Calculations on YNb3O6 in P6322 with r2SCAN yield an E_form of -2.97 eV per atom.
Calculations on CsK₂P in Fm-3m, cubic with r²SCAN+rVV10 yield an E_form of -0.36 eV per atom.
With r²SCAN+U, we obtain for TiTaO₄ in P-42₁m, tetragonal an E_form of -3.24 eV per atom.
Calculations on In₄PH₄I₅ in P2, monoclinic with r²SCAN+rVV10 yield an E_form of -0.31 eV per atom.
Calculations on Cr₂TiO₇ in C2, monoclinic with r²SCAN+U yield an E_form of -2.10 eV per atom.
Calculations on Li₂VO₂F (lithium vanadium oxyfluoride) in P6₃/mmc, hexagonal with r²SCAN+U yield an E_form of -2.67 eV per atom.
With r2SCAN, we obtain for NaCaPbInSe4 in C2/c an E_form of -1.20 eV per atom.
Calculations on Bi₂HfO₄S in P2₁/c, monoclinic with r²SCAN+rVV10 yield an E_form of -2.12 eV per atom.